DFT results

With HSE06, we obtain for O interstitial near the amorphous HfO2/amorphous InGaZnO4 interface (5.5 Å deep in the a-HfO2 layer measured from interface 2, with bonds to 2 Hf and 1 O when charged +2, and to 3 Hf when charged -2) (remark: one site in one model; a metastable level; the defect moves or rebonds away from this site; its depth differs with its charge; this method missed its lab check; includes rebonding) a configuration-coordinate difference ΔQ between the +2 and +1 charge states of 12.1 amu^½ Å.
With r2SCAN, we obtain for Pd on Ti's site in tetragonal SrTiO3 (space group I4/mcm) (net spin 1 μB at charge -1 and 2 μB at charge -2) (remark: depends on the cell's size; may include a distortion of the host itself) a configuration-coordinate difference ΔQ between the q = -1 and q = -2 equilibrium geometries of 2.58 amu^½ Å and a largest atom displacement on changing charge state, -1/-2 of 0.17 angstrom.
Calculations on O-site N (NO) in baddeleyite (ZrO2) (3-fold Zr-coordinated O site, mean distance 2.09 Å, total magnetic moment 1 μB for q = +2 and 0 μB for q = +1, metastable configuration for q = +1) with r2SCAN (remark: it has rearranged away from the named sites; one charge is never the lowest (negative U)) yield a configuration-coordinate difference ΔQ between the q = +2 and q = +1 equilibrium geometries of 4.12 amu^½ Å and a largest atom displacement on changing charge state, +2/+1 of 0.49 angstrom.
Calculations on Se on O's site in β-Ga2O3 (space group C2/m) (on the O site with 3 Ga neighbours at a mean 1.91 Å, net spin 0 μB at charge +2 and 1 μB at charge +1) with HISS (remark: one charge is never the lowest (negative U)) yield a configuration-coordinate difference ΔQ between the q = +2 and q = +1 equilibrium geometries of 5.65 amu^½ Å and a largest atom displacement on changing charge state, +2/+1 of 0.72 angstrom.